Calculated properties

1. KRhNpS3 in Cmcm: r²SCAN NN Rh–S separation 2.32 Å, NN Np–S separation 2.69 Å, NN K–S separation 3.30 Å
2. sodium thallium uranium fluoride NaTlUF$_6$ in P-31c: r2SCAN+U NN U–F separation 2.19 Å, NN Na–F separation 2.31 Å, NN Tl–F separation 2.81 Å
3. Sc$_2$VRu$_3$ intermetallic in Cmmm: r²SCAN NN V–Ru separation 2.57 Å, NN Sc–Ru separation 2.66 Å
4. rubidium cerium neodymium selenide Rb$_2$CeNdSe$_4$ in P2/m: r2SCAN+rVV10 NN Nd–Se separation 2.98 Å, NN Ce–Se separation 2.99 Å, NN Rb–Se separation 3.43 Å
5. tantalum niobium germanide Ta$_2$NbGe$_6$ in C222: r²SCAN shortest Ge–Ge bond length 2.65 Å, NN Ta–Ge separation 2.67 Å, NN Nb–Ge separation 2.68 Å
6. Pr$_3$GeO$_5$(PO$_4$) in P2$_1$/c: r²SCAN NN P–O separation 1.53 Å, NN Ge–O separation 1.73 Å, NN Pr–O separation 2.37 Å
7. NiFe(BO$_3$)$_2$ in R-3: r2SCAN+U NN B–O separation 1.37 Å, NN Fe–O separation 2.00 Å, NN Ni–O separation 2.03 Å
8. Mg$_4$InSn$_4$ intermetallic in I4/m: r²SCAN NN Mg–Sn separation 3.03 Å, NN Mg–In separation 3.12 Å
9. Sr$_3$GeBr$_2$ in Immm: r2SCAN+rVV10 NN Sr–Ge separation 3.05 Å, NN Sr–Br separation 3.16 Å
10. tetragonal Pr$_2$MoO$_6$ in I4$_1$/acd: r²SCAN NN Mo–O separation 1.78 Å, NN Pr–O separation 2.35 Å
11. Sr$_2$AuZn$_4$Sn$_3$ intermetallic in P-4m2: r²SCAN NN Zn–Sn separation 2.65 Å, NN Au–Zn separation 2.70 Å, NN Sr–Zn separation 3.44 Å
12. Y3Ir9Sn3Si2 in P-62m: r²SCAN NN Ir–Si separation 2.42 Å, NN Ir–Sn separation 2.72 Å, NN Y–Ir separation 2.91 Å